compound	space group	case	functional	result
NbTaCN	P3m1	neutral Ta vacancy (next to 3 C and 3 N), 48-atom simulation cell	r²SCAN+SOC	N(E) within ~0.4 eV of EF 0.345 states/eV per atom
Sn₃Ge₂	F222	Al substitutional on Sn (site 2 of 3), 1 out of 18	r2SCAN	substitution energy E_sub 0.1 eV
CuKRbAs	Ama2	-	PET-OMat-S (machine-learned potential)	V/N 30 Å^3/atom
PdSrSb	P6₃/mmc	(112̄0) slab, t_film = 9.0 Å	PBEsol	calculated energy gap 0.0 eV